DFT results

Compound & Symmetry & System & Functional & Remark & Result \\
\hline
Na2Cu2Si4O11 & P-1 & (010) surface, ending in Na over O and Si & DFT (r2SCAN) & - & computed surface electronic gap 1.30 eV \\
Co2VGa & Fm-3m & (110) surface, ending in Co2VGa over Co2VGa & DFT (r2SCAN) & - & isotropic surface stress f (tensile positive) 2.6 N/m \\
corundum-type indium(III) oxide & - & aluminum incorporated on the indium sublattice (Al$_{\mathrm{In}}$) & r²SCAN with HSE06 band edges & - & charge-state transition level (+/0) referenced to the VBM 0.87 eV; charge-state transition level (+/0) under the CBM 1.87 eV \\
(001) CuInGeSe$_4$ surface & I$\bar{4}$, tetragonal & Ge-terminated, with 2 Se beneath, from the bulk band edges & r²SCAN+rVV10 & - & ionization potential (IP) 5.3 eV \\
Tl$_2$Sn(BO$_3$)$_2$ & R$\bar{3}$m, rhombohedral & - & r²SCAN+rVV10 & - & atomic volume 14 Å3/atom \\
scheelite-type LuVO4 & I41/a & - & DFT (r2SCAN) & - & enthalpy of formation -3.2 eV per atom \\
ZrCuSiAs-type LaZnAsO & - & magnesium incorporated on the lanthanum sublattice (Mg$_{\mathrm{La}}$), Δμ at the growth limit of lowest defect ΔH$_f$ & r²SCAN with HSE06 band edges & - & ΔH$_f$ (E$_F$ = E$_{VBM}$ + E$_g$/2) 1.06 eV \\
Bi$_3$InMo$_2$O$_{12}$ & C2/c, monoclinic & missing oxygen atom (v$_{\mathrm{O}}$), Wyckoff site 8f, x = 0.1, y = 0.04, z = 0.72, optimal growth conditions for forming this defect & r²SCAN with HSE06 band edges & further charges may be stable & ΔH$_f$ (E$_F$ = E$_{VBM}$ + E$_g$/2) 0.04 eV \\
monoclinic Y$_4$Al$_2$O$_9$ & - & magnesium incorporated on the aluminum sublattice (Mg$_{\mathrm{Al}}$), 4e site (0.35, 0.68, 0.89) & r²SCAN with HSE06 band edges & - & spectral width of the emission at T = 300 K (e⁻ capture, initial q = 0) 0.78 eV \\
Sr$_3$VMnO$_7$ & I4/mmm, tetragonal & disordered solid solution & r²SCAN+U & - & enthalpy of formation -2.8 eV per atom \\
(110) MgBeO$_2$ surface & Pna2$_1$, orthorhombic & BeO-terminated, with BeO beneath, from the bulk band edges & DFT (r2SCAN) & - & electron affinity χ 2.2 eV \\
zinc-blende SiGe & F$\bar{4}$3m, cubic & phosphorus–boron defect pair (P$_{\mathrm{Ge}}$–B$_{\mathrm{Ge}}$), chemically ordered alloy & DFT (r2SCAN) & - & ΔE relative to the closest pair (lowest found, q = 0, d = 5.55 Å) 0.04 eV \\
Mg2CdZn2Se5 & Imm2 & (010) surface, ending in ZnSe over MgSe, from the bulk band edges & r²SCAN+rVV10 & - & ionization potential (IP) 6.2 eV \\
(112) AgPd(SO$_4$)$_2$ surface & C2/m, monoclinic & O-terminated, with O beneath & DFT (r2SCAN) & - & isotropic surface stress f (tensile positive) 1.0 N/m \\
AlTaO$_4$ (aluminium tantalate) & C2/m, monoclinic & magnesium incorporated on the aluminum sublattice (Mg$_{\mathrm{Al}}$), Δμ at the growth limit of lowest defect ΔH$_f$ & r²SCAN with HSE06 band edges & - & ΔE$_f$(q = +1) with the Fermi energy at the VBM 2.11 eV; ΔE$_f$(q = 0) with the Fermi energy at the VBM 2.21 eV; ΔE$_f$(q = -1) with the Fermi energy at the VBM 3.44 eV \\
CsSb(PO$_4$)$_2$ & P$\bar{3}$, trigonal & missing oxygen atom (v$_{\mathrm{O}}$), 2d (1/3, 2/3, z) with z = 0.15 & hybrid DFT (HSE06) & further charges may be stable & charge-state transition level (2+/+) referenced to the VBM 1.73 eV; charge-state transition level (2+/+) under the CBM 3.51 eV; charge-state transition level (+/0) referenced to the VBM 2.13 eV; charge-state transition level (+/0) under the CBM 3.11 eV \\
cubic yttria & - & hydrogen–silicon defect pair (H$_{\mathrm{i}}$–Si$_{\mathrm{Y}}$) & hybrid DFT (HSE06) & shallow levels aren't counted & maximum stable charge 2 e \\
C$_6$H$_6$N$_4$O$_3$Pb & P$\bar{1}$, triclinic & missing nitrogen atom (v$_{\mathrm{N}}$), Wyckoff 2i, x = 0.32, y = 0.63, z = 0.91, at equilibrium with the decomposition phases & r²SCAN+rVV10 with HSE06 band edges & further charges may be stable; Its formation energy is below zero at every Fermi level, so either the crystal takes up this defect in bulk, or a competing phase that would limit it isn't listed & ΔE$_f$(q = +1) with the Fermi energy at the VBM -3.14 eV; ΔE$_f$(q = 0) with the Fermi energy at the VBM -0.62 eV \\
h-boron nitride & P6$_3$/mmc, hexagonal & vacancy–beryllium defect pair (v$_{\mathrm{B}}$–Be$_{\mathrm{B}}$) & DFT (r2SCAN) & Be_B–v_B(-3) may not be converged; Be_B–v_B(-4) may not be converged; Be_B–v_B can rearrange into a lower defect & charge-state transition level (3−/4−) referenced to the VBM 4.78 eV \\
low quartz (silicon dioxide) & - & vacancy–magnesium defect pair (v$_{\mathrm{O}}$–Mg$_{\mathrm{Si}}$) & hybrid DFT (HSE06) & - & defect magnetic moment μ in the q = +1 state 1 Bohr magnetons; defect magnetic moment μ in the q = 0 state 0 Bohr magnetons; defect magnetic moment μ in the q = -1 state 1 Bohr magnetons; defect magnetic moment μ in the q = -2 state 0 Bohr magnetons \\
(10$\bar{1}$0) CaIn$_2$ surface & P6$_3$/mmc, hexagonal & Ca-terminated, with In beneath and, on the other side, In-terminated, with In beneath & DFT (r2SCAN) & - & mean surface energy γ 0.99 J m⁻²; mean surface stress (f$_{xx}$ + f$_{yy}$)/2 (tension positive) 0.3 N/m \\
BaSb$_2$O$_6$ (barium antimonate) & P$\bar{3}$1m, trigonal & (0001) slab, terminated by a half layer of Ba, with 3 O beneath, from the bulk band edges & DFT (r2SCAN) & - & electron affinity χ 1.1 eV \\
(110) AgCd$_2$AlS$_4$ surface & I$\bar{4}$2m, tetragonal & AgAlS$_2$-terminated, with S beneath, from the bulk band edges & hybrid DFT (HSE06) & - & electron affinity χ 4.2 eV \\
β-V2O5 & P21/m & S on O's site, site 2e at 0.68 0.25 0.0 & r²SCAN+rVV10 with HSE06 band edges & further charges may be stable & zero-phonon line for hole capture in charge state +1 2.19 eV; relaxation energy for hole capture in charge state +1 0.65 eV; average vibrational quantum for hole capture by a center of charge +1 68 meV; classical nonradiative hole-trapping barrier (defect charge +1 before capture) 0.91 eV; peak photon energy emitted if hole capture by the +1 charge state is radiative 1.54 eV; emission linewidth at 300 K for hole capture by the +1 charge state 0.53 eV \\